Calculated properties

Compound, Symmetry, Case, Theory, Density of states N(E) averaged over approximately E_F ± 0.2 eV [states/eV per atom], Spin polarization near the Fermi level [%], Largest local spin magnetic moment μ_spin [Bohr magnetons]
MnIr2Al3, "P4/mmm, tetragonal", "(110) face, film thickness 8.3 Å", mBEEF, 0.465, -16.49, 4.072